DFT results

## Ti4BBi2 [I4/m]
DFT-r2SCAN results
plasma energy ħω_p: 1.84 eV
root mean square (RMS) electron velocity on the Fermi surface: 2.18 ×10⁵ m/s
product of resistivity and mean free path: 34.2 ×10⁻¹⁶ Ω m²
lowest plasma frequency ωp: 1.53 eV
max. plasma freq.: 2.33 eV
ρλ along the most favorable axis: 20.7 ×10⁻¹⁶ Ω m²

## La8 P3 S4 Se1 [R-3m, rhombohedral]
r2SCAN+rVV10 results
plasma energy ħω_p: 3.96 eV
root mean square (RMS) electron velocity on the Fermi surface: 6.22 ×10⁵ m/s
product of resistivity and mean free path: 20.5 ×10⁻¹⁶ Ω m²
lowest plasma frequency ωp: 3.88 eV
max. plasma freq.: 4.13 eV
ρλ along the most favorable axis: 19.3 ×10⁻¹⁶ Ω m²

## Bi1 Pt1 Te1 [P213, cubic]
r2SCAN+rVV10 results
plasma energy ħω_p: 3.91 eV
root mean square (RMS) electron velocity on the Fermi surface: 5.74 ×10⁵ m/s
product of resistivity and mean free path: 19.5 ×10⁻¹⁶ Ω m²

## Ag2 Al1 Ba1 [R-3m, rhombohedral]
DFT-r2SCAN results
plasma energy ħω_p: 5.10 eV
root mean square (RMS) electron velocity on the Fermi surface: 7.43 ×10⁵ m/s
product of resistivity and mean free path: 15.9 ×10⁻¹⁶ Ω m²
lowest plasma frequency ωp: 1.94 eV
max. plasma freq.: 6.10 eV
ρλ along the most favorable axis: 11.5 ×10⁻¹⁶ Ω m²

## Ga2 Hf1 Mg1 Rh2 [P-3m1, trigonal]
DFT-r2SCAN results
plasma energy ħω_p: 5.76 eV
root mean square (RMS) electron velocity on the Fermi surface: 6.24 ×10⁵ m/s
product of resistivity and mean free path: 9.73 ×10⁻¹⁶ Ω m²
lowest plasma frequency ωp: 4.70 eV
max. plasma freq.: 6.22 eV
ρλ along the most favorable axis: 8.84 ×10⁻¹⁶ Ω m²

## Al5 Pt3 Y2 [Cmc21, orthorhombic]
DFT-r2SCAN results
plasma energy ħω_p: 3.52 eV
root mean square (RMS) electron velocity on the Fermi surface: 4.60 ×10⁵ m/s
product of resistivity and mean free path: 19.3 ×10⁻¹⁶ Ω m²
lowest plasma frequency ωp: 1.66 eV
max. plasma freq.: 5.20 eV
ρλ along the most favorable axis: 9.28 ×10⁻¹⁶ Ω m²

## Ga6 La2 Ni1 [Fm-3m, cubic]
DFT-r2SCAN results
plasma energy ħω_p: 3.97 eV
root mean square (RMS) electron velocity on the Fermi surface: 5.94 ×10⁵ m/s
product of resistivity and mean free path: 20.0 ×10⁻¹⁶ Ω m²

## Cu1 Ge2 Hf1 [P4/nmm, tetragonal]
DFT-r2SCAN results
plasma energy ħω_p: 4.90 eV
root mean square (RMS) electron velocity on the Fermi surface: 6.32 ×10⁵ m/s
product of resistivity and mean free path: 13.9 ×10⁻¹⁶ Ω m²
lowest plasma frequency ωp: 3.80 eV
max. plasma freq.: 5.36 eV
ρλ along the most favorable axis: 11.9 ×10⁻¹⁶ Ω m²

## Na2CeInSe4 [P2/m]
r2SCAN+rVV10 results
plasma energy ħω_p: 1.06 eV
root mean square (RMS) electron velocity on the Fermi surface: 1.73 ×10⁵ m/s
product of resistivity and mean free path: 163 ×10⁻¹⁶ Ω m²
lowest plasma frequency ωp: 0.73 eV
max. plasma freq.: 1.24 eV
ρλ along the most favorable axis: 120 ×10⁻¹⁶ Ω m²

## Ca4 Ga1 Mg3 [P4/mmm, tetragonal]
DFT-r2SCAN results
plasma energy ħω_p: 4.80 eV
root mean square (RMS) electron velocity on the Fermi surface: 6.41 ×10⁵ m/s
product of resistivity and mean free path: 14.7 ×10⁻¹⁶ Ω m²
lowest plasma frequency ωp: 4.47 eV
max. plasma freq.: 4.96 eV
ρλ along the most favorable axis: 13.8 ×10⁻¹⁶ Ω m²

## Al1 Ga1 Pd1 Ru1 [Pmmm, orthorhombic]
DFT-r2SCAN results
plasma energy ħω_p: 5.05 eV
root mean square (RMS) electron velocity on the Fermi surface: 6.91 ×10⁵ m/s
product of resistivity and mean free path: 16.4 ×10⁻¹⁶ Ω m²
lowest plasma frequency ωp: 4.89 eV
max. plasma freq.: 5.23 eV
ρλ along the most favorable axis: 15.5 ×10⁻¹⁶ Ω m²

## Al5 La1 Ni1 Pt1 [Imm2, orthorhombic]
DFT-r2SCAN results
plasma energy ħω_p: 4.82 eV
root mean square (RMS) electron velocity on the Fermi surface: 7.46 ×10⁵ m/s
product of resistivity and mean free path: 16.5 ×10⁻¹⁶ Ω m²
lowest plasma frequency ωp: 4.34 eV
max. plasma freq.: 5.15 eV
ρλ along the most favorable axis: 14.0 ×10⁻¹⁶ Ω m²

## La2Cu2AsO2Se [P4mm]
DFT-r2SCAN results
plasma energy ħω_p: 2.45 eV
root mean square (RMS) electron velocity on the Fermi surface: 4.58 ×10⁵ m/s
product of resistivity and mean free path: 37.9 ×10⁻¹⁶ Ω m²
lowest plasma frequency ωp: 0.37 eV
max. plasma freq.: 2.99 eV
ρλ along the most favorable axis: 25.5 ×10⁻¹⁶ Ω m²

## Ta1 Ti5 [Cm, monoclinic]
DFT-r2SCAN results
plasma energy ħω_p: 2.37 eV
root mean square (RMS) electron velocity on the Fermi surface: 1.92 ×10⁵ m/s
product of resistivity and mean free path: 18.3 ×10⁻¹⁶ Ω m²
lowest plasma frequency ωp: 2.08 eV
max. plasma freq.: 2.58 eV
ρλ along the most favorable axis: 16.1 ×10⁻¹⁶ Ω m²

## Cd1 O6 Pt1 Sr2 [P21/c, monoclinic]
DFT-r2SCAN results
plasma energy ħω_p: 0.99 eV
root mean square (RMS) electron velocity on the Fermi surface: 1.10 ×10⁵ m/s
product of resistivity and mean free path: 59.1 ×10⁻¹⁶ Ω m²
lowest plasma frequency ωp: 0.93 eV
max. plasma freq.: 1.10 eV
ρλ along the most favorable axis: 49.8 ×10⁻¹⁶ Ω m²

## Nb5 Sb2 Ta1 [P-4m2, tetragonal]
DFT-r2SCAN results
plasma energy ħω_p: 2.36 eV
root mean square (RMS) electron velocity on the Fermi surface: 3.51 ×10⁵ m/s
product of resistivity and mean free path: 32.5 ×10⁻¹⁶ Ω m²
lowest plasma frequency ωp: 2.33 eV
max. plasma freq.: 2.37 eV
ρλ along the most favorable axis: 32.0 ×10⁻¹⁶ Ω m²

## Al3 Ge2 Ni1 Y3 [P-62m, hexagonal]
DFT-r2SCAN results
plasma energy ħω_p: 3.11 eV
root mean square (RMS) electron velocity on the Fermi surface: 3.98 ×10⁵ m/s
product of resistivity and mean free path: 22.8 ×10⁻¹⁶ Ω m²
lowest plasma frequency ωp: 2.77 eV
max. plasma freq.: 3.27 eV
ρλ along the most favorable axis: 20.3 ×10⁻¹⁶ Ω m²

## PdCuIn4 [P4/mmm]
DFT-r2SCAN results
plasma energy ħω_p: 7.39 eV
root mean square (RMS) electron velocity on the Fermi surface: 11.6 ×10⁵ m/s
product of resistivity and mean free path: 10.8 ×10⁻¹⁶ Ω m²
lowest plasma frequency ωp: 6.88 eV
max. plasma freq.: 7.63 eV
ρλ along the most favorable axis: 10.1 ×10⁻¹⁶ Ω m²

## Ag1 Ni2 Sc1 [P4/mmm, tetragonal]
DFT-r2SCAN results
plasma energy ħω_p: 2.81 eV
root mean square (RMS) electron velocity on the Fermi surface: 3.67 ×10⁵ m/s
product of resistivity and mean free path: 32.5 ×10⁻¹⁶ Ω m²
lowest plasma frequency ωp: 2.18 eV
max. plasma freq.: 3.07 eV
ρλ along the most favorable axis: 25.9 ×10⁻¹⁶ Ω m²

## Ba1 Co2 In9 [P6/mmm, hexagonal]
DFT-r2SCAN results
plasma energy ħω_p: 2.85 eV
root mean square (RMS) electron velocity on the Fermi surface: 6.43 ×10⁵ m/s
product of resistivity and mean free path: 40.3 ×10⁻¹⁶ Ω m²
lowest plasma frequency ωp: 2.64 eV
max. plasma freq.: 3.22 eV
ρλ along the most favorable axis: 31.5 ×10⁻¹⁶ Ω m²

## Ga1 In4 Sn5 [Cmmm, orthorhombic]
DFT-r2SCAN results
plasma energy ħω_p: 8.80 eV
root mean square (RMS) electron velocity on the Fermi surface: 12.7 ×10⁵ m/s
product of resistivity and mean free path: 8.44 ×10⁻¹⁶ Ω m²
lowest plasma frequency ωp: 7.79 eV
max. plasma freq.: 9.31 eV
ρλ along the most favorable axis: 7.60 ×10⁻¹⁶ Ω m²

## Ag1 Ba2 Cu1 N1 [P21/m, monoclinic]
r2SCAN+rVV10 results
plasma energy ħω_p: 2.43 eV
root mean square (RMS) electron velocity on the Fermi surface: 4.76 ×10⁵ m/s
product of resistivity and mean free path: 42.4 ×10⁻¹⁶ Ω m²
lowest plasma frequency ωp: 0.82 eV
max. plasma freq.: 3.53 eV
ρλ along the most favorable axis: 23.7 ×10⁻¹⁶ Ω m²

## Al2 Ca1 La4 [R-3m, rhombohedral]
DFT-r2SCAN results
plasma energy ħω_p: 2.53 eV
root mean square (RMS) electron velocity on the Fermi surface: 3.31 ×10⁵ m/s
product of resistivity and mean free path: 26.3 ×10⁻¹⁶ Ω m²
lowest plasma frequency ωp: 2.34 eV
max. plasma freq.: 2.63 eV
ρλ along the most favorable axis: 25.0 ×10⁻¹⁶ Ω m²

## Al1 Nb5 Ru6 [Immm, orthorhombic]
DFT-r2SCAN results
plasma energy ħω_p: 3.78 eV
root mean square (RMS) electron velocity on the Fermi surface: 3.27 ×10⁵ m/s
product of resistivity and mean free path: 12.7 ×10⁻¹⁶ Ω m²
lowest plasma frequency ωp: 2.52 eV
max. plasma freq.: 4.53 eV
ρλ along the most favorable axis: 9.05 ×10⁻¹⁶ Ω m²

## Y5ZrN6 [C2/m]
DFT-r2SCAN results
plasma energy ħω_p: 3.84 eV
root mean square (RMS) electron velocity on the Fermi surface: 7.83 ×10⁵ m/s
product of resistivity and mean free path: 26.5 ×10⁻¹⁶ Ω m²
lowest plasma frequency ωp: 3.65 eV
max. plasma freq.: 4.14 eV
ρλ along the most favorable axis: 23.1 ×10⁻¹⁶ Ω m²

## In4 Mg5 Pd1 [P4/mmm, tetragonal]
DFT-r2SCAN results
plasma energy ħω_p: 7.73 eV
root mean square (RMS) electron velocity on the Fermi surface: 11.6 ×10⁵ m/s
product of resistivity and mean free path: 10.3 ×10⁻¹⁶ Ω m²
lowest plasma frequency ωp: 6.43 eV
max. plasma freq.: 8.30 eV
ρλ along the most favorable axis: 9.35 ×10⁻¹⁶ Ω m²

## Ca2 Ge1 Ni3 [P63/mmc, hexagonal]
DFT-r2SCAN results
plasma energy ħω_p: 3.07 eV
root mean square (RMS) electron velocity on the Fermi surface: 2.91 ×10⁵ m/s
product of resistivity and mean free path: 16.8 ×10⁻¹⁶ Ω m²
lowest plasma frequency ωp: 2.12 eV
max. plasma freq.: 4.39 eV
ρλ along the most favorable axis: 8.70 ×10⁻¹⁶ Ω m²

## MgZrSb2 [P-3m1]
r2SCAN+rVV10 results
plasma energy ħω_p: 3.29 eV
root mean square (RMS) electron velocity on the Fermi surface: 5.67 ×10⁵ m/s
product of resistivity and mean free path: 28.0 ×10⁻¹⁶ Ω m²
lowest plasma frequency ωp: 2.33 eV
max. plasma freq.: 3.68 eV
ρλ along the most favorable axis: 22.4 ×10⁻¹⁶ Ω m²

## Ca3 P4 Zn2 [C2/m, monoclinic]
DFT-r2SCAN results
plasma energy ħω_p: 0.74 eV
root mean square (RMS) electron velocity on the Fermi surface: 2.67 ×10⁵ m/s
product of resistivity and mean free path: 261 ×10⁻¹⁶ Ω m²
lowest plasma frequency ωp: 0.29 eV
max. plasma freq.: 0.91 eV
ρλ along the most favorable axis: 174 ×10⁻¹⁶ Ω m²

## Ba2 Cu1 Ga3 In4 [P-4m2, tetragonal]
DFT-r2SCAN results
plasma energy ħω_p: 3.82 eV
root mean square (RMS) electron velocity on the Fermi surface: 6.35 ×10⁵ m/s
product of resistivity and mean free path: 22.5 ×10⁻¹⁶ Ω m²
lowest plasma frequency ωp: 2.84 eV
max. plasma freq.: 4.23 eV
ρλ along the most favorable axis: 18.3 ×10⁻¹⁶ Ω m²

## Ca5 Ni9 P7 [P-6, hexagonal]
DFT-r2SCAN results
plasma energy ħω_p: 1.56 eV
root mean square (RMS) electron velocity on the Fermi surface: 1.48 ×10⁵ m/s
product of resistivity and mean free path: 34.9 ×10⁻¹⁶ Ω m²
lowest plasma frequency ωp: 1.11 eV
max. plasma freq.: 2.20 eV
ρλ along the most favorable axis: 19.6 ×10⁻¹⁶ Ω m²

## Mo2RuSi [Immm]
DFT-r2SCAN results
plasma energy ħω_p: 5.74 eV
root mean square (RMS) electron velocity on the Fermi surface: 5.86 ×10⁵ m/s
product of resistivity and mean free path: 9.47 ×10⁻¹⁶ Ω m²
lowest plasma frequency ωp: 3.83 eV
max. plasma freq.: 6.50 eV
ρλ along the most favorable axis: 7.21 ×10⁻¹⁶ Ω m²